Computed values

Task: estimate the LDA result for GaAl$_{2}$N$_{3}$ in P3m1 (P3m1 order with 33% unlike pairs).
Answer: cell volume per atom 10.5 Å3/atom